| Formula | Space group | System | Functional | Result |
|---|---|---|---|---|
| β-Ga₂O₃ | #12 | substitutional manganese impurity at the gallium site, charge 0, spin 2, on the Ga site with 6 O at a mean 2.00 Å, about C1 symmetry, nucleus: Ga with 6 O at 1.90 to 2.13 Å, 3.06 Å from the atom with the most spin | DD-PBE0 on HSE06 geometries | quadrupole coupling eQVzz/h of ⁶⁹Ga 11.6 MHz; net spin on the atom (in its Voronoi cell) 0.003 electrons |
| α-GaN | - | substitutional manganese impurity at the gallium site, charge -1, spin 5/2, about C3v symmetry, nucleus: Ga with 4 N at 1.95 Å, 5.18 Å from the atom with the most spin | hybrid DFT (HSE06) | quadrupole coupling eQVzz/h of ⁶⁹Ga -1.44 MHz; field-gradient asymmetry η 0.00; net spin on the atom (in its Voronoi cell) 0.001 electrons; net s spin on the atom (in its PAW sphere) 0.001 electrons; net p spin on the atom (in its PAW sphere) 0.001 electrons |
| InGaZnO₄ | #10 | substitutional silver impurity at the gallium site, Ga and Zn ordered in rows, charge +1, spin 1/2, about Cs symmetry, nucleus: Ga with 5 O at 1.89 to 2.14 Å, 2.14 Å from the atom with the most spin | r2SCAN on HSE06 geometries | quadrupole coupling eQVzz/h of ⁶⁹Ga 15.4 MHz; net spin on the atom (in its Voronoi cell) -0.006 electrons |